Calculated properties

Crystal & Space group & System & Functional & Remark & Result \\
\hline
monoclinic PbTiO$_{3}$ & No. 15 & Ni substituting for Ti, Wyckoff position 4e at (0, 0.7, 0.25) & r²SCAN with HSE06 band edges & further charges may be stable & classical nonradiative multiphonon (NMP) barrier for electron capture in charge state -1 0.22 eV \\
ZnInGaO4 & R3m & Mn on Zn's site & r²SCAN with HSE06 band edges & - & classical nonradiative multiphonon (NMP) barrier for electron capture in charge state +2 0.10 eV \\
orthorhombic TiSn$_{3}$O$_{8}$ & No. 71 & native Ti interstitial & r²SCAN with HSE06 band edges & further charges may be stable & crossing-point barrier for nonradiative multiphonon hole capture by the center in charge state +3 0.33 eV \\
orthorhombic Sr$_{2}$ZrO$_{4}$ & No. 55 & Fe substituting for Zr & r²SCAN with HSE06 band edges & further charges may be stable & classical nonradiative multiphonon (NMP) barrier for electron capture in charge state 0 0.60 eV \\
tetragonal BaAgTeF & No. 129 & F-on-Te antisite defect & r²SCAN+rVV10 with HSE06 band edges & further charges may be stable & classical nonradiative multiphonon (NMP) barrier for electron capture in charge state +1 0.07 eV \\
monoclinic Na$_{5}$Hf$_{2}$F$_{13}$ & No. 12 & Nb substituting for Hf & r²SCAN with HSE06 band edges & - & crossing-point barrier for nonradiative multiphonon hole capture by the center in charge state 0 2.34 eV \\
hexagonal C$_{3}$H$_{3}$InO$_{6}$ & No. 173 & F substituting for O, Wyckoff site 6c, atomic coordinates 0.02, 0.58, 0.76 & r²SCAN+rVV10 with HSE06 band edges & - & crossing-point barrier for nonradiative multiphonon hole capture by the center in charge state 0 0.23 eV \\
monoclinic Hg(NO$_{3}$)(OH) & No. 14 & Li substituting for Hg & r²SCAN+rVV10 with HSE06 band edges & - & classical nonradiative multiphonon (NMP) barrier for electron capture in charge state 0 0.26 eV \\
cubic Ba$_{2}$PtZrO$_{6}$ & No. 225 & Ba-on-Pt antisite defect & r²SCAN with HSE06 band edges & further charges may be stable & classical nonradiative multiphonon (NMP) barrier for electron capture in charge state -1 0.32 eV \\
triclinic Ag$_{2}$VO$_{2}$(AsO$_{4}$) & No. 2 & Mo substituting for vanadium & r²SCAN with HSE06 band edges & further charges may be stable & crossing-point barrier for nonradiative multiphonon hole capture by the center in charge state 0 0.77 eV \\
triclinic HfTiO$_{4}$ & No. 2 & interstitial H & DD-RSH-CAM & further charges may be stable & crossing-point barrier for nonradiative multiphonon hole capture by the center in charge state 0 2.55 eV; emission peak energy for radiative hole capture in charge state 0 3.27 eV \\
pseudowollastonite-type BaGeO$_{3}$ & - & Sb substituting for Ge, Wyckoff site 8f, x = 0.12, y = 0.46, z = 0.25 & r²SCAN with HSE06 band edges & - & crossing-point barrier for nonradiative multiphonon hole capture by the center in charge state 0 0.27 eV \\
monoclinic Li$_{5}$ReO$_{6}$ & No. 12 & Zn substituting for Li, 4g site at (0, 0.32, 0) & r²SCAN with HSE06 band edges & further charges may be stable & crossing-point barrier for nonradiative multiphonon hole capture by the center in charge state 0 1.10 eV \\
orthorhombic In$_{2}$AlN$_{3}$ & No. 36 & native N interstitial & r²SCAN with HSE06 band edges & - & classical nonradiative multiphonon (NMP) barrier for electron capture in charge state +2 0.32 eV \\
orthorhombic LiZn(CO$_{3}$)(OH) & No. 31 & Al substituting for Zn & r²SCAN with HSE06 band edges & further charges may be stable & crossing-point barrier for nonradiative multiphonon hole capture by the center in charge state 0 0.18 eV \\
monoclinic TiGeO$_{4}$ & No. 14 & Cr substituting for Ti & r²SCAN with HSE06 band edges & - & classical nonradiative multiphonon (NMP) barrier for electron capture in charge state 0 0.27 eV \\
monoclinic Na$_{8}$Ga$_{2}$O$_{7}$ & No. 14 & Co substituting for Ga, Wyckoff position 4e at (0.19, 0.72, 0.15) & r²SCAN with HSE06 band edges & - & classical nonradiative multiphonon (NMP) barrier for electron capture in charge state +1 0.28 eV \\
Ag6W3O8(TeO3)4 & C2/c & Mn on Te's site, site 8f at 0.08 0.36 0.04 & r²SCAN with HSE06 band edges & - & classical nonradiative multiphonon (NMP) barrier for electron capture in charge state 0 0.21 eV \\
tetragonal BaTiO$_{3}$ & No. 99 & Zr substituting for Ba & DD-RSH-CAM & further charges may be stable; By its imaginary polar vibration the perfect crystal would distort at 0 K, and these numbers are for the undistorted form & crossing-point barrier for nonradiative multiphonon hole capture by the center in charge state +1 1.09 eV \\
monoclinic BiScO$_{3}$ & No. 15 & Bi-on-Sc antisite defect, Wyckoff site 4c, atomic coordinates 0.25, 0.25, 0 & r²SCAN with HSE06 band edges & further charges may be stable & crossing-point barrier for nonradiative multiphonon hole capture by the center in charge state +1 0.23 eV; emission peak energy for radiative hole capture in charge state +1 1.02 eV \\
layered perovskite Ca$_{3}$Ti$_{2}$O$_{7}$ & - & Ni substituting for Ti & r²SCAN with HSE06 band edges & - & classical nonradiative multiphonon (NMP) barrier for electron capture in charge state 0 0.27 eV \\
LaNbO4 & I41/a & F on O's site & r²SCAN with HSE06 band edges & further charges may be stable & crossing-point barrier for nonradiative multiphonon hole capture by the center in charge state 0 3.29 eV \\
matlockite-type NdOCl & - & Fe substituting for Nd & r²SCAN with HSE06 band edges & - & crossing-point barrier for nonradiative multiphonon hole capture by the center in charge state -1 0.82 eV \\
Sr2ZnO3 & Pnma & V on Zn's site & r²SCAN with HSE06 band edges & - & classical nonradiative multiphonon (NMP) barrier for electron capture in charge state +3 0.36 eV; luminescence band maximum for radiative capture of an electron by the defect with charge +3 1.27 eV \\
rutile TiO$_{2}$ & No. 136 & F substituting for O & DD-RSH-CAM & further charges may be stable & crossing-point barrier for nonradiative multiphonon hole capture by the center in charge state 0 0.98 eV \\
orthorhombic Ba(NO$_{3}$)Cl & No. 62 & La substituting for Ba & r²SCAN with HSE06 band edges & - & crossing-point barrier for nonradiative multiphonon hole capture by the center in charge state 0 0.41 eV \\
orthorhombic BaAgP$_{3}$O$_{9}$ & No. 19 & native Ba interstitial & r²SCAN with HSE06 band edges & further charges may be stable & crossing-point barrier for nonradiative multiphonon hole capture by the center in charge state +1 0.99 eV \\
triclinic Cs$_{3}$LiTi$_{7}$O$_{16}$ & No. 1 & vanadium substituting for Li & r²SCAN with HSE06 band edges & further charges may be stable & classical nonradiative multiphonon (NMP) barrier for electron capture in charge state +4 0.53 eV \\